At the PET-OMAD-S (machine-learned potential) level, ordered Cu<sub>2</sub>Sb<sub>0.5</sub>As<sub>0.5</sub> in P4mm shows a lowest optical phonon at the zone centre (negative if imaginary) of 71.80 cm⁻¹.

At the DFT-PBEsol level, Cd2ZnSeTe2 in P3m1 shows a lattice constant a of 4.389 Å, a lattice constant c of 21.63 Å, a density of 5.746 g/cm³, a mean distance to the nearest neighbour of 2.645 Å, a shortest distance from Cd to its first shell of neighbours of 2.630 Å and a longest distance from Cd to its first shell of neighbours of 2.809 Å.